DFT results

C8H6Se2 (P21/c), pressurized to 1 GPa by r2SCAN+D3(BJ) -> calculated band gap 2.38 eV
Al7GaP2As6 (Pm) by evGW0@PBEsol -> calculated band gap 2.04 eV
Cd2BeTe3 (Cmc21), using the BeHg2Te3 cell parameters by DD-r2SCANH -> calculated band gap 2.49 eV
C2H7ClN4O4S (P-1) by rVV10 -> calculated band gap 3.11 eV
Co3FeN (Pm-3m), -1.2% strain applied along the [110] axis by HSE -> calculated band gap 0.00 eV
Pd4RhSc5 (P4/mmm), (100) in-plane biaxial strain of +1% by GGA-PBEsol -> calculated band gap 0.00 eV
Pt3Ti3Ge2Si (Imm2), (001) in-plane biaxial strain of -1.6% by r²SCAN -> calculated band gap 1.03 eV
Pb3MoO6 (C2/m), -1% biaxial strain in the (001) plane by HSE12s -> calculated band gap 2.09 eV
C5P4 (R3c) by HSE06+D3(BJ) -> calculated band gap 3.43 eV
NbCu3Al (Cmcm), +1.5% uniaxial strain along [001] by WC -> calculated band gap 0.00 eV
Nb2CoAl3 (R-3m) by HSE -> calculated band gap 0.00 eV
AlAgSiTe4 (I-4), +0.8% strain applied along the [001] axis by SCAN+rVV10 -> calculated band gap 1.33 eV
HfZrB (P2/m) by GGA-PBEsol -> calculated band gap 0.00 eV
Ti4HfSe10 (P-3m1), using the HfSn4Se10 cell parameters by rMS-RPBEl -> calculated band gap 0.21 eV
PdBa4 (Pm-3m) by HISS -> calculated band gap 0.00 eV
RbZnInCl6 (P312) by evGW0@r2SCAN -> calculated band gap 6.91 eV
Sn3Br4I2 (P-3m1), -2% biaxial strain in the (0001) plane by ωB97X -> calculated band gap 6.45 eV
Al3GaBP5 (R3m), (10-10) in-plane biaxial strain of -1% by GW (G₀W₀@PBEsol) -> calculated band gap 1.72 eV
WHfO4 (P-421m) by GGA-PBEsol -> calculated band gap 0.00 eV
NiCoTa4 (F222) by HSE -> calculated band gap 0.00 eV
Ga3Fe2 (P-3m1) by HSE -> calculated band gap 0.00 eV
Sn2LaCsO6 (P4/mmm) by PBE0@PBE -> calculated band gap 3.33 eV
Cs3SF (Pm-3m) by evGW@r2SCAN -> calculated band gap 4.51 eV
Sn2ZnCdK4 (C2/m) by HSE -> calculated band gap 0.48 eV
WRu2Zn (Fm-3m) by HSE -> calculated band gap 0.00 eV
CaTl2Bi2 (P63/mmc) by GGA-PBEsol -> calculated band gap 0.00 eV
MoTa3Se8 (Imm2), +0.5% strain applied along the [100] axis by r2SCAN+D3(BJ) -> calculated band gap 0.00 eV
Cu2ZnCdGa2S6 (P1), +1.2% biaxial strain in the (001) plane by GW (G₀W₀@PBE) -> calculated band gap 0.96 eV
argyrodite Li6PO5Cl by HSE -> calculated band gap 7.32 eV
P2-NaCoO2 (P63/mmc), +4.5% shear strain between [1-100] and [0001] by HSE (remark: doubtful: two programs disagree under PBEsol) -> calculated band gap 4.04 eV
Li2PbMnCl6 (P-1), spins 120° spiral by CAM-B3LYP -> calculated band gap 7.63 eV
Ga3OsMg2 (R-3m) by HSE -> calculated band gap 0.00 eV